Simulation summary

| Compound | Space group | Case | Functional | Remark | Result |
|---|---|---|---|---|---|
| CrPd3Cu3 | - | (0001) film, about 11 Å thick (on the ordered crystal's own axes), with Ti for the outermost Cr | PBEsol | - | mean distance to the nearest neighbour 2.518 Å; height between the outermost atoms 8.812 Å; distance from a replaced site to the nearest atom of the rest of the film 2.470 Å |
| Na2NiH4 | I4/mmm | neutral Li interstitial, 35-atom cell, from the pure elements | PBEsol | - | defect formation energy 1.15 eV |
| (010)-oriented Al₂Ca₂Ga surface | C2/m, monoclinic | thickness t = 6.7 Å | r2SCAN | - | surface energy 0.94 J/m2 |
| (001)-oriented HfIn₆Zr₅ surface | Immm, orthorhombic | thickness t = 19.8 Å | HSE06 | doubtful: it includes the strain energy of another functional's geometry | surface energy 1.35 J/m2 |
| Hf2TiIr2PdZnIn2 | Amm2 | - | r2SCAN | - | density 12.59 g/cm³; mean distance to the nearest neighbour 2.667 Å; lattice constant a 3.170 Å; lattice constant b 12.98 Å; lattice constant c 7.637 Å; mean distance from Ti to its 13 nearest neighbours 2.976 Å |
| Ca5PdAu4 | P4/mmm | (110) surface, 5.0 Å film | r2SCAN | - | mean distance to the nearest neighbour 2.909 Å; distance between the film's outermost nuclei 2.813 Å; shortest distance between two atoms 2.827 Å |
| L10 IrNb | - | Be_{Ir}, 1/16 substitution | HSE06 | doubtful: it includes the strain energy of another functional's geometry | substitution energy 1.28 eV |
| alpha-nickel molybdate | C2/m, monoclinic | Zn_{Ni} (site 2 of 2), 1/4 substitution | PBEsol | - | net spin moment of the cell 5.999 μB; largest spin moment on one atom 1.505 μB |
| CoIrZnZr | F4̄3m, cubic | - | PBEsol | - | elastic constant C44 95.42 GPa; Poisson's ratio (Hill average) 0.349; longitudinal speed of sound in a polycrystal 4.966 km/s; transverse speed of sound in a polycrystal 2.392 km/s; elastic Debye temperature 328.8 K |
| (010)-oriented BaCu₂Si surface | Pmmn, orthorhombic | thickness t = 13.1 Å | vdW-DF-cx | doubtful: it includes the strain energy of another functional's geometry | surface energy 1.10 J/m2 |
| PdCu4 | C2/m | (010) surface, 3.7 Å film | mBEEF | - | density of states within about 0.2 eV of the Fermi level 0.338 states/eV per atom |
| Cu₆TaTe₈V | P4̄m2, tetragonal | neutral Te_{Cu} (site 1 of 3), 32-atom host supercell | HSE06 | doubtful: the moment doesn't fit the electron count, so bands are partly filled on this k-mesh | calculated widest gap near the Fermi level 0.453 eV; calculated gap between filled and empty levels 0.000 eV; net spin moment of the cell 1.501 μB; largest spin moment on one atom 1.534 μB |
| CN₂Nb₂Ta | P6̄m2, hexagonal | W_{Nb} (next to 3 C and 3 N), 1/16 substitution | r2SCAN | - | substitution energy 1.48 eV |
| (110)-oriented Co₅Mn surface | P4/mmm, tetragonal | thickness t = 3.4 Å | HSE06 | - | calculated band gap 0.00 eV |
| ScCu6Si2 | P4/mmm | Hf substituting for Sc, 1 in 4 | HISS | - | density of states within about 0.4 eV of the Fermi level 0.254 states/eV per atom |
| Ca₂Ga₃HfPt₄ | P4̄m2, tetragonal | neutral V_{Pt} (site 2 of 3), 30-atom host supercell | r2SCAN | - | density of states within about 0.4 eV of the Fermi level 0.500 states/eV per atom |
| (001)-oriented MnO₄Ti surface | P2/c, monoclinic | thickness t = 7.3 Å | HISS | not the ground state | calculated band gap 2.75 eV |
| Cr₄Se₈Sr | R3̄m, rhombohedral | - | r2SCAN | - | density of states within about 0.4 eV of the Fermi level 0.387 states/eV per atom; spin polarisation near the Fermi level 69.46 %; largest spin moment on one atom 2.987 μB |
| CsHfTe2 | R3m | - | PET-OMat-S (machine-learned potential) | - | volume 34.9 Å³/atom |
| (110)-oriented Al₅CoNiRu₃ surface | P4mm, tetragonal | thickness t = 6.3 Å | r2SCAN | - | work function 4.80 eV |
| (111)-oriented CHf₂Rh₆ surface | Fm3̄m, cubic | thickness t = 4.6 Å | HSE06 | doubtful: it includes the strain energy of another functional's geometry | surface energy 2.43 J/m2 |
| NiTa2F12 | P-1 | sheet, 2 layers | HSE06 | - | electron affinity 3.97 eV |
| Ag₄O₅Te | I4/m, tetragonal | - | SevenNet-0 (machine-learned potential) | - | bulk modulus 62 GPa |
| F₁₂Na₂OsRu | C2, monoclinic | - | BLYP | - | net moment 0.38 μB/atom |